DFT results

| Formula | Symmetry | System | Method | Remark | Result |
|---|---|---|---|---|---|
| ScSbSeTe2 | - | nanosheet, parallel-stacked bilayer, Te on top of Se | PBE+D3(BJ) | doubtful | WF 5.63 eV |
| PdBrCl | R3m | 1 + 1 superlattice | vdW-DF-cx | - | maximum phonon frequency at Γ (simulation cell) 211.1 cm-1 |